Simulation summary

When a shorted capacitor of wurtzite Al0.67Sc0.33N (0001) between Pt(111) electrodes (8 cation planes thick, ordered alloy with zigzag chains of the rarer cation, at +1% biaxial strain, fcc Pt strained to fit the film, abrupt single-domain model, at the interface that the polarization points toward) is calculated with r2SCAN+rVV10 (remark: not checked against measurements), the vertical distance between the outermost film cations and the electrode's surface plane is 2.38 Å, the buckling of the first electrode layer is 0.17 Å, the Bader charge summed over the near half of the electrode, per interface area is -5.10 e/nm², the Bader atomic charge averaged over the film's outermost N atoms is -2.17 e and the max. height of film N above the film's terminating cation layer is -0.40 Å.

We ran r2SCAN+rVV10 on a shorted capacitor of wurtzite GaN (0001) between N-ended WN(0001) electrodes (8 cation planes thick, NiAs-type WN strained to fit the film, abrupt single-domain model, at the interface that the polarization points toward) (remark: not checked against measurements; an electrode reconstructed) and found that its vertical distance between the outermost film cations and the electrode's surface plane is 1.86 Å, its buckling of the first electrode layer is 0.01 Å, its Bader charge summed over the near half of the electrode, per interface area is -5.07 e/nm², its Bader atomic charge averaged over the film's outermost N atoms is -1.57 e and its max. height of film N above the film's terminating cation layer is -0.66 Å.